DFT results

crystal & symmetry & functional & real part of the dielectric constant at a wavelength of 633 nm & ε$_{2}$ at 633 nm \\
\hline
LiPd$_{2}$AgH$_{2}$ & Cmmm, orthorhombic & r2SCAN & 3.1 & 12 \\
Sc$_{6}$Sn$_{2}$CO & Fm$\bar{3}$m, cubic & r2SCAN & 1.6 & 7.6 \\
ZrPd12Sn3 & P4/mmm & r2SCAN & -3.8 & 34 \\
SrMgSb$_{2}$ & I4/mmm, tetragonal & r2SCAN+rVV10 & 5.4 & 2.7 \\
PtPSe4 & C2/m & r2SCAN+rVV10 & 14 & 11 \\
B33 ZrNi & - & r2SCAN & 0.18 & 21 \\
Mg$_{3}$Ag$_{4}$Ga & I4/mmm, tetragonal & r2SCAN & -9.0 & 24 \\
Ni5CuSi3 & P63/mcm & r2SCAN & -0.58 & 12 \\
Sr$_{2}$Ir$_{2}$Ga & C2/c, monoclinic & r2SCAN & 4.7 & 15 \\
YRu & P63/mmc & r2SCAN & 6.1 & 22 \\
La2Rh3ZnSb4 & P-4m2 & r2SCAN & 3.5 & 14 \\
La$_{3}$MgCo & Pm$\bar{3}$m, cubic & r2SCAN & -2.3 & 15 \\
Sc$_{2}$TiZn & P4/mmm, tetragonal & r2SCAN & -0.82 & 16 \\
LaNi4B & P6/mmm & r2SCAN & -1.8 & 28 \\
Sr$_{2}$Ir$_{3}$PdAs$_{4}$ & P$\bar{4}$m2, tetragonal & r2SCAN & -4.9 & 9.3 \\
Y$_{3}$MgRhIr$_{2}$Sn$_{2}$ & Amm2, orthorhombic & r2SCAN & 0.89 & 15 \\